First-principles data

Cd2AuZn3 (R-3m) was studied in MACE-MPA-0 (machine-learned potential), where its single-crystal elastic constant C44 equals 28.71 GPa, its Hill-averaged Poisson ratio equals 0.360, its longitudinal wave velocity of the polycrystalline aggregate equals 3.259 km s⁻¹, its shear sound speed (polycrystalline) equals 1.525 km s⁻¹ and its Debye characteristic temperature from elastic data equals 196.8 K.